DFT results

We ran DFT (r2SCAN) on Ta3RuN4 in P-3m1 and found that its average volume per atom is 10.6 A^3/atom.
We ran DFT (r2SCAN) on Ag$_{2}$CoAl$_{3}$ in P4/mmm, No. 123 (on the lattice of Ir2CoAl3) and found that its nearest-neighbor distance averaged over all atoms is 2.521 Å and its ⟨d$_{NN}$⟩ (Ag site, 14-fold coordination) is 2.765 Å.
We ran B1WC on ScGaN2 in P4/nmm and found that its calculated energy band gap is 1.47 eV.
We ran optB88-vdW on Sn3Se4Te2 in P-3m1 and found that its average volume per atom is 28.7 A^3/atom.
We ran TPSSh on In$_{2}$AlGaP$_{2}$Sb$_{2}$ in Cm, No. 8 (-1.6% biaxial strain in the (010) plane) and found that its calculated minimum vertical band gap is 1.180 eV.
When CdSiTeO$_{6}$ in P312, No. 149 is calculated with LAK (remark: doubtful), the directional harmonic mean hole mass ⟨1/m$_{h}$*⟩⁻¹ is 1.258 mₑ.
We ran revTPSS on TiSi$_{4}$C$_{5}$ in I$\bar{4}$, No. 82 (remark: doubtful) and found that its directional harmonic mean hole mass ⟨1/m$_{h}$*⟩⁻¹ is 1.240 mₑ.
When LaY$_{3}$Pd$_{4}$O$_{10}$ in Pm, No. 6 (+1.2% biaxial strain in the (001) plane) is calculated with DFT (r2SCAN), the lowest zone-center optical phonon frequency (negative if imaginary) is 94.24 cm⁻¹, the direction-averaged optical dielectric constant is 6.594 and the zero-frequency electronic refractive index (directional average) is 2.568.
We ran hybrid DFT (HSE06) on Na2GeBr3Cl in Amm2 and found that its average distance from Cl to its 4 nearest neighbors is 2.776 Å.
We ran hybrid DFT (HSE06) on BaGa in R$\bar{3}$m, No. 166 (+1.5% uniaxial strain along [11-20]) and found that its E$_{strain}$ is 0.585 meV per atom and its uniaxial stress (tension positive) is 0.700 GPa.
We ran DFT-PBEsol on Nb$_{4}$CN$_{3}$ in Pm, No. 6 and found that its DOS near E$_{F}$ (about ±0.2 eV) is 0.442 states/eV per atom, its VRH shear modulus G is 67.72 GPa, its Hill Young's modulus E$_{H}$ is 188.1 GPa, its Poisson's ratio (Hill) is 0.389, its polycrystalline longitudinal elastic wave velocity v$_{l}$ is 7.018 km/s and its speed of sound (shear waves, polycrystal) is 2.997 km/s.
When Sc$_{2}$InAlN$_{4}$ in P4mm, No. 99 is calculated with DFT (r2SCAN), the lattice constant a is 3.172 Å, the unit-cell parameter c is 8.840 Å, the D$_{calc}$ is 5.372 g/cm3 and the nearest-neighbor distance averaged over all atoms is 2.128 Å.
We ran optPBE-vdW on InGa$_{6}$As$_{7}$ in R3m, No. 160 (remark: doubtful: it includes the strain energy of another functional's geometry) and found that its heat of formation is -0.30 eV atom⁻¹.
We ran SevenNet-l3i5 (machine-learned potential) on Sc$_{2}$AlN$_{3}$ in Immm, No. 71 (+3.6% uniaxial strain along [010]) and found that its E$_{strain}$ is 9.926 meV per atom and its uniaxial stress (tension positive) is 8.033 GPa.
We ran hybrid DFT (HSE06) on WTiC in P-3m1 and found that its average volume per atom is 12.4 A^3/atom.
We ran WC on Hf$_{4}$Nb$_{4}$Ni$_{3}$Pd in I4mm, No. 107 (remark: doubtful: it includes the strain energy of another functional's geometry) and found that its heat of formation is -0.25 eV atom⁻¹.
We ran DFT (r2SCAN) on ScCu$_{4}$Sn in F$\bar{4}$3m, No. 216 and found that its lattice constant a is 7.042 Å, its D$_{calc}$ is 7.948 g/cm3, its nearest-neighbor distance averaged over all atoms is 2.626 Å and its average distance from Cu to its 6 nearest neighbors is 2.490 Å.
When Rb$_{2}$NaTeH in P4/mmm, No. 123 is calculated with DFT (LDA), the heat of formation is -0.66 eV atom⁻¹.
We ran MACE-MPA-0 (machine-learned potential) on Y$_{4}$AuZn in P4/mmm, No. 123 and found that its C$_{44}$ is 31.35 GPa, its Poisson's ratio (Hill) is 0.292, its polycrystalline longitudinal elastic wave velocity v$_{l}$ is 3.684 km/s, its speed of sound (shear waves, polycrystal) is 1.995 km/s and its Debye temperature from elastic constants is 221.2 K.
We ran DFT-PBEsol on KTlCu$_{4}$Nb$_{2}$S$_{8}$ in Pm, No. 6 (+2% biaxial strain in the (100) plane) (remark: without LO-TO splitting) and found that its highest optical phonon frequency at Γ is 443 cm⁻¹.
We ran DFT-PBEsol on Ni$_{6}$TaSb in Cmmm, No. 65 and found that its average volume per atom is 12.1 A^3/atom.
We ran DFT-PBEsol on KMgN$_{3}$O$_{6}$ in R3, No. 146 and found that its C$_{33}$ is 57.41 GPa, its C$_{44}$ is 20.48 GPa, its Poisson's ratio (Hill) is 0.311, its polycrystalline longitudinal elastic wave velocity v$_{l}$ is 4.689 km/s, its speed of sound (shear waves, polycrystal) is 2.453 km/s and its Debye temperature from elastic constants is 355.9 K.
We ran PET-OMAD-S (machine-learned potential) on In$_{5}$As$_{4}$Sb in Imm2, No. 44 and found that its Debye temperature from elastic constants is 219.5 K.
We ran hybrid DFT (HSE06) on Pt$_{3}$Rh in P$\bar{6}$m2, No. 187 (on the lattice of Pt3Au) and found that its total magnetic moment per atom is 0.78 μB/atom.
When InAsS$_{4}$ in I$\bar{4}$, No. 82 is calculated with TM, the heat of formation is -0.29 eV atom⁻¹.
We ran vdW-DF-C09 on MgSc$_{2}$HfO$_{6}$ in R3, No. 146 (remark: doubtful) and found that its directional harmonic mean hole mass ⟨1/m$_{h}$*⟩⁻¹ is 2.628 mₑ.
We ran hybrid DFT (HSE06) on Hf$_{4}$PdZn in Cmmm, No. 65 and found that its average volume per atom is 19.8 A^3/atom.
We ran DFT-PBEsol on Ga5BP6 in Pmm2 (remark: doubtful) and found that its direction-averaged optical dielectric constant is 10.91, its directionally averaged lattice thermal conductivity κ$_{L}$ at 300 K is 34.44 W m-1 K-1, its lattice thermal conductivity (κ$_{xx}$ + κ$_{yy}$ + κ$_{zz}$)/3 at 300 K with one isotope per element is 35.89 W m-1 K-1 and its zero-frequency electronic refractive index (directional average) is 3.304.
We ran DFT (LDA) on K$_{2}$SnNbO$_{6}$ in Fm$\bar{3}$m, No. 225 and found that its heat of formation is -2.32 eV atom⁻¹.
When Li$_{3}$SbSe$_{2}$S$_{2}$ in Fmm2, No. 42 is calculated with DFT (r2SCAN), the average volume per atom is 23.5 A^3/atom.
We ran DFT (r2SCAN) on Hf3B4 in Immm (remark: without LO-TO splitting) and found that its highest optical phonon frequency at Γ is 732 cm⁻¹.
When Fe$_{6}$SiGe$_{2}$ in P$\bar{6}$2m, No. 189 is calculated with PBEsol+SOC, the DOS near E$_{F}$ (about ±0.2 eV) is 0.664 states/eV per atom, the largest local magnetic moment (spin contribution) is 2.250 μ_B and the maximum on-site orbital magnetic moment (absolute value) is 0.058 μ_B.